Computed values

r2SCAN meta-GGA predicts that Ca$_5$TiSn$_4$(BO$_3$)$_{10}$ (P$\bar{1}$) has a ΔE$_f$ of -2.71 eV per atom.

r2SCAN meta-GGA gives CaNiIn$_2$ (Cmcm) a V/N of 21.3 Å³/atom.

r2SCAN+rVV10 predicts that the (001) surface of Ga5As3Te3 (Cm) has a surface energy of 0.74 J m-2.

r2SCAN meta-GGA predicts that Pt$_8$Cu (I4/mmm) has a V/N of 14.9 Å³/atom.

r2SCAN meta-GGA gives YNi5Si3 (Pnma) a magnetization M of 0.00 μB per atom.

HSE06 hybrid DFT predicts that Sr$_5$SnNb$_{36}$O$_{96}$ (C2) has a theoretical band gap of 2.75 eV.

r2SCAN meta-GGA gives Tb$_5$Pd$_2$Sb (I4/mcm) a theoretical density of 9.14 g/cc, a ΔE vs. competing phases of 8 meV/atom and a density of states at the Fermi energy of 0.70 per eV per atom.

r2SCAN meta-GGA gives Fe$_5$Co(131) surface (Cmmm) a surface energy of 2.60 J m-2.

r2SCAN+rVV10 predicts that Nd$_2$SiS(111) surface (Cmcm) has an electron work function of 2.86 eV.

r2SCAN+rVV10 predicts that the (210) surface of BeIn2GeN4 (Pmn21) has a surface energy of 1.58 J m-2.

r2SCAN meta-GGA gives Dy$_5$Zn$_3$(110) surface (P4/mmm) an electron work function of 3.25 eV.

r2SCAN meta-GGA predicts that Zr2W3Si4 (Pnma) has a theoretical density of 10.03 g/cc, a ΔE vs. competing phases of -14 meV/atom, a cohesive energy per atom of 6.57 eV per atom and a density of states at the Fermi energy of 0.47 per eV per atom.